First-principles data

monoclinic HfNbGe₂Si₂ (space group C2) by DFT (PBE) => average distance from the Nb site to its 10 nearest neighbors 2.817 Å